cubic Sr$_6$MnO$_8$ (Fm-3m) was studied in hybrid DFT (HSE06), where its theoretical minimum vertical gap between the valence and conduction bands equals 3.35 eV. triclinic Ba$_2$PdH$_2$S$_{10}$O$_{34}$ (P-1) was studied in hybrid DFT (HSE06), where its theoretical minimum vertical gap between the valence and conduction bands equals 3.83 eV and its bandgap calculated with spin–orbit coupling (SOC) equals 3.80 eV.